Simulation summary

PET-OMat-S (machine-learned potential) gives NaLi2AcP2 (P-3m1) a stiffness matrix element C44 of 43.94 GPa and a polycrystalline Poisson's ratio ν (Hill average) of 0.176.